Calculated properties

HfAg2Cs2Se4 [C222]; PBEsol; electron effective mass: 0.30 electron masses
HfCaN2 [P4/nmm]; LDA (remark: doubtful); electron effective mass: 0.33 electron masses
barium hexafluoronickelate(IV) [R-3m], under biaxial strain of +4.5% in the (0001) plane; AM05 (remark: doubtful); electron effective mass: 2.48 electron masses
C10H2F2O2S2 [C2/c]; LDA; electron effective mass: 4.19 electron masses